- Ta in Au: DFT (r2SCAN) concentration derivative of the stacking fault energy 1.110 mJ/m² per at.%, solute-free stacking fault energy 32.428 mJ/m², volume change per dissolved impurity atom 0.408 Å³
- Ge in Au: DFT (r2SCAN) concentration derivative of the stacking fault energy -3.837 mJ/m² per at.%, solute-free stacking fault energy 32.428 mJ/m², volume change per dissolved impurity atom 0.752 Å³